DFT results

r2SCAN predicts that RuSi (Pm-3m) (in shear on (001) along [100], other stresses relaxed) (remark: past the first instability in r2SCAN) has a stiffness of the softest long-wavelength acoustic mode at a shear strain of 14% of 57.6 GPa, a stiffness of the softest long-wavelength acoustic mode at a shear strain of 17.5% of 45.7 GPa and a stiffness of the softest long-wavelength acoustic mode at a shear strain of 28% of 13.7 GPa.